PBEsol+DMFT gives Mg4RhNi in P4/mmm a long-time d-shell moment in the paramagnet (maximum over sites) of 0.075 μB, a maximum instantaneous local moment of a d shell of 0.921 μB and a quasiparticle mass renormalization of 1.115.